With r2SCAN+rVV10, we obtain for one Kr atom on suspended monolayer h-BN containing a ten-atom pore shaped like naphthalene, edged by 8 atoms each terminated with one H (at the saddle point for crossing the sheet, with one of the relaxed defect's two inequivalent sides defined as upper) a widening of the opening (mean in-plane move of the nearest H atoms away from the guest) of 0.16 Å.

With r2SCAN+rVV10, we obtain for one H2 molecule on free-standing monolayer 1H-MoS2 with a vacancy of one Mo and all its six S neighbours (at the transition state for passing through) (remark: the gas bonds to the opening on its way, and may stay there; the molecule splits and forms again on the way; the molecule can also react with the sheet) a widening of the opening (mean in-plane move of the nearest atoms away from the guest) of -0.04 Å, a largest displacement of an atom of the sheet of 0.13 Å, a deformation energy of the sheet of 0.09 eV and a net spin moment of 6 μB.